First-principles data

Mo monomer at a close-packed step on V(110) by r²SCAN+rVV10 (remark: this method missed its lab check on barriers; the adatom is metastable, as it's lower once it enters or rearranges the surface; the program warned about an electronic state) => activation energy for adatom hopping along the foot of the step 0.247 eV